DFT results

SnMg15As8N24 (P1) / r2SCANh / computed Eg^SOC 2.28 eV / mass per unit volume 4.05 g/cc / energy above the convex hull of competing phases 67 meV atom⁻¹
TiAl6NiO12 (101) (P-1) / r²SCAN / γ_surf 1.68 J m-2
Cd5S5HCl (010) (Pmn2_1) / r2SCAN+rVV10 / EA (semi-local DFT) 5.02 eV / semilocal ionization energy 6.64 eV
AlMn2O6 (P4_2/mnm) / r²SCAN / cell volume per atom 9.1 Å³ per atom
TaTi2NaN4 (P6_3/mmc), no spin / r²SCAN / mass per unit volume 6.90 g/cc / E_coh 6.13 eV/atom / DOS at EF 0.013 per eV per atom
Ra2P2S6 (P31m) / r2SCAN+rVV10 / mass per unit volume 4.60 g/cc / energy above the convex hull of competing phases 25 meV atom⁻¹ / E_coh 4.24 eV/atom
CaBaLi3PN4 (P2_1) / r²SCAN / εs 15.2
RhAl3O6 (01-12) (R3) / r²SCAN / γ_surf 1.84 J m-2